Calculated properties

With LAK with a full core hole on r²SCAN geometries, we obtain for the mean spectrum of 8 random O atoms in amorphous InGaZnO4 cooled from the melt at 270 K/ps (defect-free, melt-quenched sample 4, broadened by 1 eV, energy scale aligned to the experimental peak of ZnO) (remark: such values missed their lab check; a learned potential made the glass) an onset of the O K-edge absorption (where the cross-section reaches 0.25 Mb) of 531.72 eV, a centroid of the O K-edge absorption (over 528 to 548 eV) of 538.41 eV, a peak energy of the O K-edge absorption (1st of 2 peaks) of 534.0 eV and a peak energy of the O K-edge absorption (2nd of 2 peaks) of 538.7 eV.